First-principles data

Calculations on the SeBr + O⁺ + 2e⁻ channel in the electron ionization of gas-phase SeOBr with CCSD(T)//ωB97X-D3(BJ) (remark: not checked against measurements) yield a thermochemical threshold energy at 0 K of 17.32 eV.